[PET-OMat-S (machine-learned potential)] In5NSb4 in R3m: formation energy from the elements = 0.1 eV/atom
[r2SCAN+D3(BJ)] Hf4SnS10 in C2/m: formation energy from the elements = -1.6 eV/atom
[PBEsol] ScTaCo in P4/nbm: formation energy from the elements = -0.2 eV/atom
[PBEsol] IrZrSi in P6̄2m: formation energy from the elements = -1.1 eV/atom
[optB88-vdW] CdZn₃Hg₂Mg₂S₈ in Pm (remark: doubtful: it includes the strain energy of another functional's geometry): formation energy from the elements = -0.9 eV/atom
[r2SCAN] NbAlN in P4/nmm: formation energy from the elements = -0.7 eV/atom
[LDA] TlIF₆ in R3̄m (remark: doubtful: it includes the strain energy of another functional's geometry): formation energy from the elements = -1.7 eV/atom
[MACE-MPA-0 (machine-learned potential)] Al₇Cd in Fm3̄m: formation energy from the elements = 0.1 eV/atom
[PBEsol] Al₄Ga₃In₃P₆As₄ in Cm: formation energy from the elements = -0.3 eV/atom
[OFR2] In₄Au₂Sb in I4mm (remark: doubtful: it includes the strain energy of another functional's geometry): formation energy from the elements = 0.0 eV/atom
[HSE06] ULi₄Na₂O₆ in P3̄m1: formation energy from the elements = -2.2 eV/atom
[PBEsol+D3] MgLa2SiO6 in R-3: formation energy from the elements = -3.4 eV/atom
[r2SCAN] BiLiSr in P6̄m2: formation energy from the elements = -0.9 eV/atom
[PET-OMAD-S (machine-learned potential)] NbCs₂I₆ in Fm3̄m: formation energy from the elements = -1.1 eV/atom
[r2SCAN] PbSnGe₃Si in Cm, Cm-type order, 57% pairs of dissimilar atoms: formation energy from the elements = 0.2 eV/atom
[AM05] Cu₃Rh₂ in R3̄m: formation energy from the elements = 0.0 eV/atom
[PBEsol] AgMnSrP in P4/nmm: formation energy from the elements = -0.6 eV/atom
[r2SCAN+rVV10] Nb4Li3 in P6/mmm: formation energy from the elements = 0.5 eV/atom
[LDA] ZnMg₃STe₃ in R3m (remark: doubtful: it includes the strain energy of another functional's geometry): formation energy from the elements = -0.8 eV/atom
[BLYP] Pt₅Ta in C2/m: formation energy from the elements = -0.5 eV/atom
[r2SCAN] TaW3C2N2 in Cm: formation energy from the elements = -0.5 eV/atom
[MACE-MPA-0 (machine-learned potential)] Ru10CuPd in P-6m2: formation energy from the elements = 0.1 eV/atom
[MACE-MPA-0 (machine-learned potential)] La2TiGeO7 in Cmc21: formation energy from the elements = -3.1 eV/atom
[LDA+SOC] Ir₆TiHf₂Sc₃ in Cmmm: formation energy from the elements = -0.9 eV/atom